Computed values

Q: What does HISS give for Sc$_{2}$TiGa$_{9}$ (space group P4/mmm)?
A: The mean density of states in a window of roughly ±0.4 eV centred on E$_{F}$ is 0.313 states/eV per atom.

Q: What does DFT (r2SCAN) give for Pt substituting for Al in A15 Nb3Al (space group Pm-3n) (6.25% Pt)?
A: The mean density of states in a window of roughly ±0.4 eV centred on E$_{F}$ is 1.127 states/eV per atom.